When RbNbMoO6 in P41 is calculated with r2SCAN, quasi-harmonic to first order, the r2SCAN-calculated average linear thermal expansivity at T = 300 K is 4.8 ppm/K, the average linear thermal expansion coefficient from 300 to 1000 K calculated with r2SCAN is 5.4 ppm/K, the Grüneisen γ (300 K, r²SCAN) is 0.52, the r2SCAN thermal pressure coefficient at 300 K is 1.03 MPa/K, the coefficient of thermal expansion αa in the a direction at 300 K calculated with r2SCAN is 11.4 ppm/K and the αb (300 K, r2SCAN) is 11.4 ppm/K.